Calculated properties

a-SiO₂ surface at a coverage of 4.1 OH/nm², band of the bend of OH bonded to Si (mixed with the motion of the slab's own bonds; the higher in wavenumber of 2 such; one mode per cell) at the reacting site before the step O-H* + Si(nPr)Cl3 → O-Si(nPr)Cl2* + HCl, 1.5 nm² per periodic cell by r2SCAN+rVV10 (remark: one small patch, and a learned potential made the glass; less sure, as it couples to atoms that were held) → fraction of the band's vibrational character from the assigned motion 66 %
adsorbate-free Mo(110), band of the bend of CH bonded to two C and two Mo (mixed with the C-C stretch of CH bonded to two C and two Mo; C-C stretch of CH bonded to two C and Mo; the 5th highest in wavenumber of 7 such; one mode per cell) at the reacting site before the step C5H5* + H* → CpH (earlier: CpH dissociates at a bond to H), 1.1 nm² per periodic cell by r2SCAN+rVV10 → fraction of the band's vibrational character from the assigned motion 31 %
adsorbate-free Cu(111), band of the bend of CH bonded to two C and Cu (mixed with the bend of CH bonded to two C and Ru; the 6th highest in wavenumber of 8 such; one mode per cell) at the reacting site after the step RuCp2 → Ru(C5H5)* + C5H5*, 0.9 nm² per periodic cell by r2SCAN+rVV10 (remark: the product may have lower forms) → fraction of the band's vibrational character from the assigned motion 43 %
bare Rh(111), band of the skeletal bend at CH bonded to two C and Ru (mixed with the skeletal bend at Ru bonded to five C and three Rh; bend of CH bonded to two C and Ru; the higher in wavenumber of 2 such; 2 modes per cell) at the reacting site after the step RuCp2 → Ru(C5H5)* + C5H5*, 1.0 nm² cell by r2SCAN+rVV10 (remark: the product may have lower forms) → fraction of the band's vibrational character from the assigned motion 52 %
(0001)-oriented hexagonal La₂O₃ with a hydroxylated surface (OH coverage: 10.0 nm⁻²), band of the bend of OH bonded to two La (mixed with the bend of OH bonded to three La; one mode per cell) at the reacting site after the step O-H* + MoO2Cl2 → O-MoO2Cl* + HCl, 1.2 nm² per periodic cell by r2SCAN+rVV10 (remark: one of several forms of this termination; the product may have lower forms; less sure, as it couples to atoms that were held) → fraction of the band's vibrational character from the assigned motion 58 %
hydrogen-terminated diamond (111) surface with one H on each surface C, band of the torsion of CH3 bonded to N (mixed with the skeletal bend at Hf bonded to C and three N; Hf-N stretch of N bonded to two C and Hf; the lower in wavenumber of 2 such; one mode per cell) at the reacting site after the step C-H* + Hf(NMe2)4 → C-Hf(NMe2)3* + HNMe2, 0.9 nm² per periodic cell by r2SCAN+rVV10 (remark: the product may have lower forms; less sure, as it couples to atoms that were held) → fraction of the band's vibrational character from the assigned motion 40 %
β-Si3N4(0001) with 6.0 NH2 and 6.0 NH per nm², band of the rock of CH2 bonded to two C (mixed with the bend of CH bonded to two C and Ru; the lower in wavenumber of 2 such; one mode per cell) at the reacting site after the step Ru(chd)(CO)3 → Ru(chd)(CO)2* + CO (chd = 1,3-cyclohexadiene), 1.5 nm² cell by r2SCAN+rVV10 (remark: the product may have lower forms) → fraction of the band's vibrational character from the assigned motion 55 %
adsorbate-free Ge(100) with tilted dimers in a p(2×2) arrangement, band of the antisymmetric deformation of CH3 bonded to C (mixed with the antisymmetric deformation of CH3 bonded to N; scissor of CH2 bonded to C and N; 9 modes per cell) at the reacting site after the step Hf(NEtMe)4 → Hf(NEtMe)3* + NEtMe*, 1.3 nm² per periodic cell by r2SCAN+rVV10 (remark: the product may have lower forms) → fraction of the band's vibrational character from the assigned motion 56 %
amorphous InGaZnO4 with 6.9 OH per nm², band of the rock of SiH2 bonded to two O (mixed with the skeletal bend at SiH2 bonded to two O; one mode per cell) at the reacting site after the step O-H* + O-SiH2(NEt2)* → (O)2SiH2* + HNEt2 (earlier: SiH2(NEt2)2 binds at O-H and loses NEt2 as HNEt2), 1.2 nm² cell by r2SCAN+rVV10 (remark: one small patch, and a learned potential made the glass; the product may have lower forms) → fraction of the band's vibrational character from the assigned motion 45 %
aminated monoclinic HfO₂(001) with 3.8 bridging NH₂ and 3.8 bridging OH per nm², band of the Mo-Cl stretch of Cl bonded to Mo (mixed with the skeletal bend at Hf bonded to N and six O; one mode per cell) at the reacting site after the step N-H* + MoO2Cl2 → N-MoO2Cl* + HCl, 1.1 nm² per periodic cell by r2SCAN+rVV10 (remark: the product may have lower forms; less sure, as it couples to atoms that were held) → fraction of the band's vibrational character from the assigned motion 62 %